Compound, Case, Functional, Remark, Smallest-magnitude principal value of the ¹⁷⁷Hf hyperfine tensor [MHz], ¹⁷⁷Hf principal hyperfine coupling constant (middle by magnitude) [MHz], Largest-magnitude principal value of the ¹⁷⁷Hf hyperfine tensor [MHz]
baddeleyite-type HfO2, "oxygen-site selenium (Se(O)), charge +1, spin 1/2, on the O site with 3 Hf at a mean 2.08 Å, about C1 symmetry, nucleus: Hf with 6 O at 2.04 to 2.27 Å and 1 Se at 2.52 Å, 2.52 Å from the atom with the most spin", hybrid DFT (HSE06), this charge is never the stable one; the isotropic part lacks core polarization, 19.8, 20.2, 34.7